ReB2-type tungsten diboride (P6₃/mmc) | HSE06, intrinsic part, bands filled at 300 K | spin Hall conductivity σ_SH from the HSE06 hybrid functional -600 ħ/e S/cm | HSE06 spin Hall conductivity with spin polarization parallel to the spin current 158 ħ/e S/cm
Hf₄C₃N (R-3m) | HSE06, intrinsic part, bands filled at 300 K | spin Hall conductivity σ_SH from the HSE06 hybrid functional -111 ħ/e S/cm | HSE06 spin Hall conductivity with spin polarization parallel to the spin current 4 ħ/e S/cm
Mo₃Bi₂Te₃ (P2₁/m) | HSE06, intrinsic part, bands filled at 300 K | spin Hall conductivity σ_SH from the HSE06 hybrid functional 145 ħ/e S/cm | HSE06 spin Hall conductivity with spin polarization parallel to the spin current 135 ħ/e S/cm
Bi₃Rh (Im-3) | HSE06, intrinsic part, bands filled at 300 K | spin Hall conductivity σ_SH from the HSE06 hybrid functional 127 ħ/e S/cm | HSE06 spin Hall conductivity with spin polarization parallel to the spin current 28 ħ/e S/cm
Bi₃SnNa (R3m) | HSE06, intrinsic part, bands filled at 300 K | spin Hall conductivity σ_SH from the HSE06 hybrid functional 343 ħ/e S/cm | HSE06 spin Hall conductivity with spin polarization parallel to the spin current 148 ħ/e S/cm
pilsenite (Bi₄Te₃) | HSE06, intrinsic part, bands filled at 300 K | spin Hall conductivity σ_SH from the HSE06 hybrid functional 93 ħ/e S/cm | HSE06 spin Hall conductivity with spin polarization parallel to the spin current 118 ħ/e S/cm
Bi₄Te (P-3m1) | HSE06, intrinsic part, bands filled at 300 K | spin Hall conductivity σ_SH from the HSE06 hybrid functional 810 ħ/e S/cm | HSE06 spin Hall conductivity with spin polarization parallel to the spin current 192 ħ/e S/cm
PbPa₂C (R-3m) | HSE06, intrinsic part, bands filled at 300 K | spin Hall conductivity σ_SH from the HSE06 hybrid functional -697 ħ/e S/cm | HSE06 spin Hall conductivity with spin polarization parallel to the spin current 135 ħ/e S/cm
Cu2HgSnTe2Se2 (C2) | HSE06, intrinsic part, bands filled at 300 K | spin Hall conductivity σ_SH from the HSE06 hybrid functional -5 ħ/e S/cm | HSE06 spin Hall conductivity with spin polarization parallel to the spin current 1 ħ/e S/cm
BaBi2O (P-3m1) | HSE06, intrinsic part, bands filled at 300 K | spin Hall conductivity σ_SH from the HSE06 hybrid functional 90 ħ/e S/cm | HSE06 spin Hall conductivity with spin polarization parallel to the spin current 223 ħ/e S/cm
Sb₄Te₃ (R-3m) | HSE06, intrinsic part, bands filled at 300 K | spin Hall conductivity σ_SH from the HSE06 hybrid functional 580 ħ/e S/cm | HSE06 spin Hall conductivity with spin polarization parallel to the spin current 180 ħ/e S/cm
Ba2Ta5O9 (P4/mmm) | HSE06, intrinsic part, bands filled at 300 K | spin Hall conductivity σ_SH from the HSE06 hybrid functional -37 ħ/e S/cm | HSE06 spin Hall conductivity with spin polarization parallel to the spin current 26 ħ/e S/cm